First-principles data

Crystal & System & Theory & Remark & ΔE_ads (negative means binding) [eV] \\
\hline
O2 adsorbed on aminated monoclinic HfO2(001), with 3.8 bridging NH2 and 3.8 bridging OH per nm² & coverage 0.95 per nm², intact & RPBE-D3//r2SCAN+rVV10 & not checked against measurements; the surface is metastable, as it has a lower form & -0.10 \\